Computed values

Formula; Symmetry; System; Functional; Remark; Result
Cu2Zn5BeAl2Se4S6; C222; wavelength: 561; HSE06 with independent particles, at long wavelengths; -; "long-wave refractive index by independent particles on HSE06's bands 2.32; long-wave birefringence by independent particles on HSE06's bands 0.014"
Cu2NiAl; I4/mmm; (112) surface, no spin; GGA-PBEsol; -; surface energy 1.7 J/m2
Li₂Mg₃P₄Sn; #111; -; derived from HSE06, and from the study of doping limits (r²SCAN, against HSE06's band edges); -; span between the two doping limits 0.24 eV
Cs₂Ge₄Ni₄Y; #139; -; r²SCAN+rVV10; -; formation energy -0.4 eV/atom
NiPtSi4; P4/mmm; dilute Sb solute; r2SCAN meta-GGA; -; "heat of solution of Sb 1.77 eV; heat of solution of Sb at saturation 1.95 eV; change of volume by one atom of Sb 14.1 Å³; excess of the heat at saturation over that from the element 0.18 eV"
Ti4AgGa7Al4; Pmmm; -; r2SCAN meta-GGA; -; net magnetic moment 0.0 μB/atom
B₅HfNbSnTi; #187; -; r2SCAN meta-GGA; -; formation energy -0.8 eV/atom
Hf2(O2)(PO4)2; Cmce; (201) surface; r2SCAN meta-GGA; -; surface energy 0.9 J/m2
Cr₄N₅Zr; #194; (101̄7) surface plane; r2SCAN meta-GGA; -; surface energy 2.5 J/m2
FeGa₂Pt; #4; -; r2SCAN meta-GGA; -; "shear modulus 46 GPa; Young's modulus 124 GPa"
Ca₅Cd₄FHO₉; #164; -; HSE06+D3; -; formation energy -2.3 eV/atom
F₆GeSn₂; #2; -; r2SCAN meta-GGA; -; bulk modulus 15 GPa
GaSiTe; #186; -; r²SCAN+D4; -; net magnetic moment 0.0 μB/atom
BaCl₄Pd; #36; (110) surface plane; r2SCAN meta-GGA; -; ionization energy 6.9 eV
Ti20Mo4N23; P4/mmm; neutral N vacancy, N-rich; r2SCAN meta-GGA; -; formation energy 1.2 eV
full-Heusler Co₂MnSn; -; (110) surface plane; r2SCAN meta-GGA; on (110), next to Co and Mn; energy of NH3's fragments side by side in r2SCAN -1.07 eV